Computed values

Cu3VTeS3 (space group #160) was studied in DFT-r2SCAN (remark: signs depend on the cell's orientation), where its ions' part of the Pockels coefficient (r13) equals 0.00 pm/V, its ions' part of the Pockels coefficient (r33) equals 0.16 pm/V, its ions' part of the Pockels coefficient (r51) equals -0.48 pm/V and its ions' part of the Pockels coefficient (r22) equals -0.12 pm/V. wurtz-stannite Ag2CdGeS4 was studied in DFT-r2SCAN (remark: signs depend on the cell's orientation), where its ions' part of the Pockels coefficient (r33) equals -1.49 pm/V, its ions' part of the Pockels coefficient (r23) equals 1.23 pm/V, its ions' part of the Pockels coefficient (r42) equals 0.68 pm/V, its ions' part of the Pockels coefficient (r51) equals 1.14 pm/V and its ions' part of the Pockels coefficient (r13) equals 0.84 pm/V. SrCuPS4 (space group #82) was studied in r2SCAN and r2SCAN+rVV10 (remark: signs depend on the cell's orientation), where its ions' part of the Pockels coefficient (r51) equals 2.95 pm/V, its ions' part of the Pockels coefficient (r13) equals 1.83 pm/V, its ions' part of the Pockels coefficient (r41) equals 3.95 pm/V and its ions' part of the Pockels coefficient (r63) equals 0.59 pm/V. BaGeO3 (space group P212121) was studied in DFT-r2SCAN (remark: signs depend on the cell's orientation), where its ions' part of the Pockels coefficient (r63) equals 0.83 pm/V, its ions' part of the Pockels coefficient (r52) equals 0.33 pm/V and its ions' part of the Pockels coefficient (r41) equals 0.21 pm/V. Within DFT-r2SCAN, Mg2ZnS3 (space group #9) (remark: signs depend on the cell's orientation) is found to have an ions' part of the Pockels coefficient (r33) of -0.19 pm/V, an ions' part of the Pockels coefficient (r62) of -0.18 pm/V, an ions' part of the Pockels coefficient (r21) of -0.20 pm/V, an ions' part of the Pockels coefficient (r11) of 0.19 pm/V, an ions' part of the Pockels coefficient (r42) of 0.10 pm/V and an ions' part of the Pockels coefficient (r23) of 0.12 pm/V. Within DFT-r2SCAN, Zn2PN3 (space group Cmc21) (remark: signs depend on the cell's orientation) is found to have an ions' part of the Pockels coefficient (r42) of 0.16 pm/V, an ions' part of the Pockels coefficient (r23) of -0.10 pm/V, an ions' part of the Pockels coefficient (r51) of 0.05 pm/V, an ions' part of the Pockels coefficient (r13) of -0.02 pm/V and an ions' part of the Pockels coefficient (r33) of 0.57 pm/V. Within DFT-r2SCAN, AgGa5S8 (space group #111) (remark: signs depend on the cell's orientation) is found to have an ions' part of the Pockels coefficient (r41) of 0.74 pm/V and an ions' part of the Pockels coefficient (r63) of 0.25 pm/V. Within DFT-r2SCAN, Al5O6(BO3) (space group Cmc21) (remark: signs depend on the cell's orientation) is found to have an ions' part of the Pockels coefficient (r23) of -0.32 pm/V, an ions' part of the Pockels coefficient (r13) of 0.14 pm/V, an ions' part of the Pockels coefficient (r51) of 0.13 pm/V, an ions' part of the Pockels coefficient (r42) of -0.04 pm/V and an ions' part of the Pockels coefficient (r33) of 0.02 pm/V. Janus SnSeS (space group #156) was studied in r2SCAN and r2SCAN+rVV10 (remark: signs depend on the cell's orientation), where its ions' part of the Pockels coefficient (r22) equals 0.51 pm/V, its ions' part of the Pockels coefficient (r33) equals -0.39 pm/V, its ions' part of the Pockels coefficient (r51) equals 0.26 pm/V and its ions' part of the Pockels coefficient (r13) equals 0.12 pm/V. KMgP3O9 (space group P-6c2) was studied in DFT-r2SCAN (remark: signs depend on the cell's orientation), where its ions' part of the Pockels coefficient (r22) equals 0.02 pm/V. Within r2SCAN and r2SCAN+rVV10, ZnGa2Te2Se2 (space group #1) (remark: signs depend on the cell's orientation) is found to have an ions' part of the Pockels coefficient (r63) of 0.10 pm/V, an ions' part of the Pockels coefficient (r52) of 0.23 pm/V, an ions' part of the Pockels coefficient (r41) of 0.28 pm/V, an ions' part of the Pockels coefficient (r43) of 0.36 pm/V, an ions' part of the Pockels coefficient (r32) of 0.17 pm/V and an ions' part of the Pockels coefficient (r22) of 0.33 pm/V. Within DFT-r2SCAN, ZrSnO4 (space group #119) (remark: signs depend on the cell's orientation) is found to have an ions' part of the Pockels coefficient (r51) of 2.88 pm/V and an ions' part of the Pockels coefficient (r13) of 1.53 pm/V.